Computed values

DFT (r2SCAN) gives a Zn atom (bonded to 4 O; 2.15 Å from the defect) at an O vacancy holding two H (charge 0; as two H on metals; the missing O was bonded to 2 Ga and 1 Zn; nearest metals Ga at 1.6 Å, Ga at 2.1 Å, Zn at 2.1 Å, Ga at 3.2 Å and In at 3.5 Å) in amorphous In-Ga-Zn oxide (In:Ga:Zn = 10:1:1) (remark: such values missed their lab check; a learned potential made the glass; includes a lasting rearrangement of the glass) a ⁶⁷Zn quadrupolar coupling constant C_Q of 23.2 MHz and an electric-field-gradient (EFG) asymmetry η of 0.66.
r2SCAN+rVV10 gives the reaction TiCl4 → TiCl3* + Cl* (dissociative adsorption) on bare Ti(0001) (1.19 nm² cell) (remark: other bonds change too; r2SCAN+rVV10's magnetism here may be an artefact) a ZPE correction to the transition state energy, referenced to the separated reactants of 0.00 eV and a zero-point vibrational energy (ZPVE) correction to the reaction energy of the product relative to the separated reactants of 0.00 eV.
HISS gives S_O in HfO4Zr [Pc] (at an O site coordinated by 2 Hf and 2 Zr (mean distance 2.19 Å), magnetic moment 0 μB in charge state +6 and 1 μB in charge state +5) (remark: it has rearranged away from the named sites; one charge is never the lowest (negative U); an unsure charge correction; a lower structure may be missing; this method missed its lab check) an ε(5+/6+) − E_v of 3.70 eV and an E_c − ε(5+/6+) of 2.79 eV.
RPBE//rev-vdW-DF2 predicts that an adlayer of N(CH3)2 on Al-terminated D023-ZrAl3(110) (lateral cell area: 1.47 nm²) (remark: not checked against measurements) has an adsorbate formation energy, averaged over all adsorbates at 0.7/nm², with respect to CH4(g), NH3(g) and H2(g) of 1.29 eV, an adsorbate formation energy, averaged over all adsorbates at 1.4/nm², with respect to CH4(g), NH3(g) and H2(g) of 1.30 eV, an adsorbate formation energy, averaged over all adsorbates at 2.0/nm², with respect to CH4(g), NH3(g) and H2(g) of 1.30 eV, an adsorbate formation energy, averaged over all adsorbates at 2.7/nm², with respect to CH4(g), NH3(g) and H2(g) of 1.57 eV, an adsorbate formation energy, averaged over all adsorbates at 3.4/nm², with respect to CH4(g), NH3(g) and H2(g) of 1.74 eV and an adsorbate formation energy, averaged over all adsorbates at 4.1/nm², with respect to CH4(g), NH3(g) and H2(g) of 1.87 eV.
r2SCAN ΔSCF on HSE06 geometries predicts that an In atom (bonded to 5 O at 2.05 to 2.32 Å; 2.2 Å from the defect's centre; 3.8 Å into the amorphous In3GaZn2O8 from the interface) at an O vacancy with added 2 H (charge +4; 2.1 Å into the amorphous In3GaZn2O8 from the interface) in a stack of amorphous HfO2 film on amorphous In3GaZn2O8 (remark: atoms' shifts narrowly missed their lab check; one small model of the interface; includes a wider rearrangement of the stack; the passivant doesn't stay bonded at the defect) has an In 3d binding energy shift relative to the average inside the defect-free amorphous In3GaZn2O8 of 1.35 eV.
DFT-PBEsol predicts that one adsorbed In atom on an Rh(110) substrate (remark: the same calculation in r2SCAN+rVV10 missed its lab check on metal adatoms) has an adsorption energy relative to the free atom (negative = bound) of -4.391 eV.
CCSD(T)//ωB97X-D3(BJ) predicts that the gas-phase dissociative electron attachment e⁻ + AsMe2(tBu) → AsMe2⁻ + tBu (remark: not checked against measurements) has a thermochemical threshold at 0 K of 1.82 eV.
HSE06 on r2SCAN geometries gives an O atom (bonded to 2 Ga and 1 Zn; 4.00 Å from the defect) at an O vacancy (charge 0; the missing O was bonded to 1 In, 1 Ga and 1 Zn; nearest metals Ga at 1.5 Å, In at 1.6 Å, Zn at 2.2 Å, Ga at 3.3 Å and Ga at 3.6 Å) in amorphous 1:4:1 indium-gallium-zinc oxide (remark: such values missed their lab check; a learned potential made the glass) a ¹⁷O quadrupolar coupling constant C_Q of 4.52 MHz.
r2SCAN ΔSCF on r2SCAN+rVV10 geometries predicts that an F atom (bonded to B, and to Zr of the surface; one of 2 alike) of intact adsorbed BF3 on bare monoclinic ZrO2(-111) (coverage 0.75 per nm²) (remark: its lab check passed, but had no case like this) has a F 1s binding energy (referenced to the vacuum level of the adsorbate-free surface, calibrated to one measured line) of 691.15 eV.
DFT (r2SCAN) predicts that a V_Cu-N_i pair in Al2Cu [I4/mcm] (remark: not checked against measurements) has an E_f − E_f,min for N sites, Cu-rich limit bounded by zero native defect formation energy of 1.08 eV, an E_f − E_f,min for N sites, Al-rich limit bounded by zero native defect formation energy of 0.19 eV and a formation energy relative to the most stable N site, at the midpoint of the chemical potential range of 0.64 eV.
DFT (r2SCAN) predicts that B diffusion along the Σ17 (530)[001] symmetric tilt grain boundary in bcc W (remark: this method missed its lab check) has a Q = E_f + E_m along [001] (E_f = 0 if no defect must form) of 2.84 eV, a Q = E_f + E_m along [3-50] (E_f = 0 if no defect must form) of 3.13 eV, an activation energy difference relative to bulk diffusion, along the easiest direction of 1.15 eV and an activation energy in the easiest direction minus the bulk value, plus the segregation energy of -2.82 eV.
hybrid DFT (HSE06) gives a Ge dangling bond (backed by two Ge and one O) near the interface of GeO2 on Ge(001) (0.9 Å into the Ge from interface 1, total charge 0, reaction: Ge• + H2 → Ge-H + H) (remark: one path at one site in one model; not checked against measurements) a ΔE of reaction, isolated reactants to isolated products of 1.58 eV.
PBE0-D3(BJ) on r2SCAN+rVV10 geometries predicts that the reaction As-As + HF → As-F + H-As of one molecule with one As-As bond in amorphous As2Se3 (lowest found in a search over such bonds) (remark: the same calculation in r2SCAN+rVV10 missed its lab check on reaction energies; a learned potential made the glass) has a net reaction energy E_rxn (reference: molecule in vacuum and empty glass matrix, negative values favorable) of 0.12 eV.
LAK on r2SCAN geometries predicts that an O atom (bonded to 4 Zn at 1.92 to 1.98 Å) in amorphous In-Zn oxide (In:Zn = 1:2) (defect-free, quenched sample 3) (remark: such values missed their lab check; a learned potential made the glass) has a ¹⁷O quadrupolar coupling constant C_Q of -3.22 MHz.
HISS gives Ni_i in α-Al2O3 [R-3c] (total spin moment of 2 μB in the +2 charge state and 1 μB in the +1 charge state) (remark: such values missed their lab check) a vertical emission energy for radiative electron capture at charge state +2 of 2.75 eV, a vertical electron photoionization energy of the defect in charge state +1 of 5.97 eV, a vertical emission energy for radiative hole capture at charge state +1 of 3.48 eV and a Franck-Condon photoionization energy for hole release from charge +2 of 6.70 eV.
r2SCAN ΔSCF on r2SCAN+rVV10 geometries gives a C atom (bonded to 3 H and C) of intact adsorbed acetic acid on fluorinated (101) surface of anatase TiO2 carrying 5.2 terminal (singly bonded) and 5.2 bridging F per nm² (surface coverage 0.86 nm⁻²) (remark: its lab check passed, but had no case like this) a C 1s binding energy (referenced to the vacuum level of the adsorbate-free surface, calibrated to one measured line) of 291.72 eV.
LAK on r2SCAN geometries gives an In atom (bonded to 6 O; 2.96 Å from the defect) at interstitial H (charge +1; as a hydroxyl; nearest metals In at 2.5 Å, In at 2.5 Å, In at 2.8 Å, In at 3.0 Å and In at 3.1 Å) in amorphous ternary oxide containing indium and gallium in a mole ratio of 2 to 1 (remark: such values missed their lab check, which had only other elements; a learned potential made the glass) a C_Q(¹¹⁵In) of -90 MHz.
RPBE on r2SCAN geometries gives one impact of a neutral 25 eV Ar atom on hydroxylated monoclinic HfO2(-111) with 2.3 terminal OH and 2.3 bridging OH per nm², after 4.6 exchanges per nm² of OH for F (vertical incidence, aimed 0.1 Å from the highest Hf, line passing 1.88 Å from an F at z = +0.6 Å and 0.10 Å from an Hf at z = −0.4 Å (z up from the top), slab 0 K) (remark: not checked against measurements; one trajectory, not a mean; too near zero to tell its sign) a ΔE from the pre-impact slab and free projectile to the relaxed slab and everything that left it, at rest of -0.02 eV.
HISS predicts that an O vacancy near the interface of monoclinic ZrO2(001) on amorphous SiO2 (6.2 Å into the amorphous SiO2 from interface 2, at a site bonded to 2 Si) (remark: one site in one model; includes a wider rearrangement of the stack; not converged with the cell's size; the same calculation in HSE06 missed its lab check) has a U_eff = E(q+1) + E(q−1) − 2E(q) at q = +1 of -1.00 eV.
PBEsol at r2SCAN's lattice predicts that Be on C's site next to interstitial H in C [Fd-3m] (charge 0, Cs symmetry) (remark: may depend on the cell's size and k-points) has a bond length r(H–C) in the defect centre of 1.139 Å and a bond length r(Be–H) in the defect centre of 1.244 Å.
HSE06+D3(BJ) predicts that an interstitial O atom close to the interface of amorphous HfO2 with single-layer WS2 (0.1 Å into the monolayer WS2 from interface 1, bonded to 1 S at charge 0, bonded to 1 H + 1 Hf at charge -2, Fermi level at the VBM of monolayer WS2, against O2 molecules) (remark: one site in one model; not checked against measurements) has a formation energy of the defect with charge q = 0 of -0.70 eV.
rev-vdW-DF2//r2SCAN+rVV10 gives the reaction Al-O-H* + SiMe3(NMe2) → Al-O-SiMe3* + HNMe2 (next cycle's ligand exchange; following O-H* + AlMe3 → O-AlMe2* + CH4 and then O-AlMe2* + H2O → O-AlMe(OH)* + CH4 and then O-AlMe(OH)* + H2O → O-Al(OH)2* + CH4; the grafted Al is bonded to one O and one OH of the surface) on α-cristobalite SiO2(101) with 4.9 single silanols per nm² (1.63 nm² cell) (remark: r2SCAN+rVV10 missed its lab check on barriers; a higher saddle may lie on the way; the barrier may be largely the molecule's release from another site; the saddle covers only a later part of the step; the saddle covers only part of the step; the starting surface has a lower form) a backward activation energy from the adsorbed product complex of 0.98 eV.
HSE06 ΔSCF on r2SCAN+rVV10 geometries predicts that an S atom (in F2S, which has no bond to the surface; bonded to 2 F) of reacted SF4 (split into F2S (with no bond to the surface) and 2 × F (on Si)) on Si(100)-(2×1), with one Cl on each dimer atom (coverage 0.85 per nm²) (remark: its lab check passed, but had no case like this; other products may be lower; less sure, as electrons probably drifted into a level that the hole pulls down) has a S 2p3/2 binding energy (referenced to the vacuum level of the adsorbate-free surface, calibrated to one measured line) of 171.76 eV.
DFT (r2SCAN) predicts that a free-standing 1.06 nm thick (100) film of TiN [Fm-3m] (5 atomic layers, with 5.6 Cl atoms/nm² adsorbed in an ordered layer on the top face, 300 K, current along [001]) (remark: not checked against measurements) has a ballistic conductance per unit width at E − E_F = -0.2 eV of 12.2 G₀/nm, a ballistic conductance per unit width at E − E_F = -0.1 eV of 12.6 G₀/nm, a ballistic conductance per unit width at E − E_F = +0.1 eV of 14.3 G₀/nm and a ballistic conductance per unit width at E − E_F = +0.2 eV of 14.7 G₀/nm.
hybrid DFT (HSE06) predicts that a V_Ge-In_Ge pair in diamond-cubic Ge [Fd-3m] (expt. lattice, Q = -2, S = 1/2, quasi-C2h local symmetry) (remark: probably depends on the cell's size; sensitive to the k-mesh) has a total spin-up minus spin-down population of the Ge atoms of 1.00 electrons and a total spin-up minus spin-down population of the In atoms of 0.00 electrons.
RPBE on rescaled PBEsol geometries gives a free-standing (110) nanofilm (thickness 1.84 nm) of Ni [Fm-3m] (conduction along [001] at 300 K, 15 atomic planes thick) (remark: not checked against measurements) a ballistic conductance per unit width at E − E_F = -0.2 eV of 24.6 G₀/nm, a ballistic conductance per unit width at E − E_F = -0.1 eV of 27.7 G₀/nm, a ballistic conductance per unit width at E − E_F = +0.1 eV of 33.5 G₀/nm and a ballistic conductance per unit width at E − E_F = +0.2 eV of 28.5 G₀/nm.
DFT-PBEsol predicts that a V_Al-N_i pair in Al3Os2 [I4/mmm] (vacancy at the 2a Wyckoff position of Al) (remark: not checked against measurements; a lower pair with a displaced host atom isn't counted; only metastable, as the same atoms are lower as a pair) has an E_f − E_f,min for N sites, Os-rich limit bounded by zero native defect formation energy of 2.54 eV, an E_f − E_f,min for N sites, Al-rich limit bounded by zero native defect formation energy of 3.65 eV and a formation energy relative to the most stable N site, at the midpoint of the chemical potential range of 3.09 eV.
RPBE//r2SCAN+rVV10 gives the etch step (*Ge)(*GeF)(*Si)SiF → the surface without it + SiF2(g) (SiF2 leaving, with its neighbour's F; once the site has reacted with 1 F2) on bare Si0.5Ge0.5(100), with buckled dimers (p(2×2)) (1.22 nm² cell) (remark: not checked against measurements; for the first to leave a perfect terrace; it's only for a move to another site; one random arrangement of the alloy) an energy change to the adsorbed products prior to desorption of 2.09 eV.
DFT (r2SCAN) gives an O atom (bonded to 3 In and 1 Zn; to 3 In without the defect; 3.32 Å from the defect) at interstitial H (charge -1; as H on metal; nearest metals In at 1.9 Å, In at 2.0 Å, Zn at 2.7 Å, In at 2.9 Å and In at 3.5 Å) in amorphous ternary oxide containing indium and zinc in a mole ratio of 5 to 1 (remark: such values missed their lab check; a learned potential made the glass; usually not the lowest form at this charge; includes a lasting rearrangement of the glass) a ¹⁷O quadrupolar coupling constant C_Q of -3.14 MHz and an electric-field-gradient (EFG) asymmetry η of 0.61.
rev-vdW-DF2 predicts that Al(CH3)2 adsorbed on Al-terminated RuAl(100) precovered with 16.7 O per nm² (1.07 nm² cell) (remark: the surface itself rearranges; the layer rearranges into a lower form than its reference; an adsorbed state may be short-lived) has a net adsorbate charge (Bader partitioning of the electron density) of 0.89 e, a Δφ on adsorption of 0.09 eV and a highest unscaled harmonic adsorbate frequency ω_max of 3009 cm^-1.
LC-ωPBE-D3(BJ)/SMD//B3LYP-D4 predicts that the aqueous cleavage of the Ge-O bond of Ge(GeH3)(OH)2-OGeH3 (a cluster model of germanium's native oxide) by F⁻ (3 additional explicit water molecules, 1 M etchant, associative mechanism) (remark: this method missed its lab check) has a ΔG‡(25 °C, largest rise from reactants or any earlier minimum) of 83.6 kJ/mol and a log10 k (Eyring, per bond, k in s⁻¹, 25 °C, 1 M etchant) of -1.8.
PBEsol on HSE06 geometries predicts that a Mg_Ga-Mg_Ga pair in zinc-blende GaP [F-43m] (charge -1, spin 1/2, about C2v symmetry, nucleus: P with 4 Ga at 2.36 to 2.37 Å, 7.71 Å from the atom with the most spin, mean of 2 alike) (remark: probably depends on the cell's size; the isotropic part lacks core polarization; in a test radical the isotropic part was over 25% off the all-electron value) has an isotropic ³¹P hyperfine coupling constant of 8.04 MHz and an axial hyperfine parameter b of phosphorus-31 (with A∥ = a + 2b) of 10.0 MHz.